- C14 ScFe$_2$ in P6$_3$/mmc, spins ferromagnetic: AM05 (remark: doubtful: it includes the strain energy of another functional's geometry) formation energy -0.26 eV per atom
- TiMo3N4 in P-6m2: GGA-PBEsol formation energy -0.88 eV per atom
- GeVCSn in Pmm2: r²SCAN formation energy 0.53 eV per atom
- MgZnHgTe3 in Imm2: r²SCAN formation energy -0.59 eV per atom
- Al6N5P in P3m1: PET-OMat-S (machine-learned potential) formation energy -1.17 eV per atom
- PdNiSi$_2$ in P4mm: GGA-PBEsol formation energy -0.53 eV per atom
- CaCo$_2$B$_2$ in Fddd: GGA-PBE formation energy -0.36 eV per atom
- Al2PSb in P3m1: r²SCAN (remark: doubtful: it includes the strain energy of another functional's geometry) formation energy -0.42 eV per atom
- ZnB₄Ge in Pmmm: GGA-PBE (remark: doubtful: it includes the strain energy of another functional's geometry) formation energy 0.45 eV per atom
- Na2S in Pnma: PET-OMat-S (machine-learned potential) formation energy -1.04 eV per atom; vs observed: Na2S (Fm-3m): formation enthalpy = -364.8 kJ/mol (298 K)
- Ga₄TeSeS₂ in P3m1: PET-OMAD-S+D3(BJ) (machine-learned potential) formation energy -0.51 eV per atom
- PdPtGeSi in Pmn2$_1$: GGA-PBE formation energy -0.53 eV per atom
- Ga$_4$Sn$_3$Pb in I$\bar{4}$2m: GGA-PBEsol formation energy 0.07 eV per atom
- In$_4$GaAs$_2$Sb$_3$ in Cm: PET-OMat-S+D3(BJ) (machine-learned potential) formation energy -0.09 eV per atom
- ZrSi$_5$Ge$_6$ in C2: SevenNet-l3i5 (machine-learned potential) formation energy 0.13 eV per atom
- AlB$_3$N$_3$Sb in Pmm2: PBE+D3(BJ) formation energy -0.14 eV per atom
- KCaZrNbO$_6$ in F$\bar{4}$3m: SevenNet-l3i5 (machine-learned potential) formation energy -2.78 eV per atom
- BaHgSe$_2$ in R$\bar{3}$m: GGA-PBEsol formation energy -1.05 eV per atom
- Co6Sn4C in P63/mmc: GGA-PBE formation energy -0.10 eV per atom
- AgAlOSe in R3m: PBE+D3 (remark: doubtful: it includes the strain energy of another functional's geometry) formation energy -1.11 eV per atom
- PbSrHfSnO$_6$ in P4/mmm: revPBE (remark: doubtful: it includes the strain energy of another functional's geometry) formation energy -2.14 eV per atom
- CdInAlO4, sheet: TPSS (remark: doubtful: it includes the strain energy of another functional's geometry) formation energy -1.70 eV per atom
- Li$_2$TaAsO$_6$ in P4/m: GGA-PBE formation energy -1.92 eV per atom
- Bi$_2$RuAlO$_6$ in P4/mmm: GGA-PBE (remark: doubtful: it includes the strain energy of another functional's geometry) formation energy -1.37 eV per atom
- SnSiGe$_2$ in R3m: r²SCAN (remark: doubtful: it includes the strain energy of another functional's geometry) formation energy 0.09 eV per atom
- ZrSnS$_4$ in P3m1: r²SCAN+D3(BJ) formation energy -1.22 eV per atom
- CoVO$_2$F$_2$ in Ama2: PBE+U formation energy -2.39 eV per atom
- SnPbSeTe in R3m: PET-OMAD-S (machine-learned potential) (remark: doubtful: it includes the strain energy of another functional's geometry) formation energy -0.38 eV per atom
- HgLaTe2 in R-3m: LDA formation energy -0.83 eV per atom
- LiW3S6 in P-3m1: LAK (remark: doubtful: it includes the strain energy of another functional's geometry) formation energy -0.59 eV per atom
- Na2NiSiO4 in Pc: PBE+U formation energy -2.30 eV per atom
- Zr3Ti3C4 in P3m1: optB88-vdW (remark: doubtful: it includes the strain energy of another functional's geometry) formation energy -0.77 eV per atom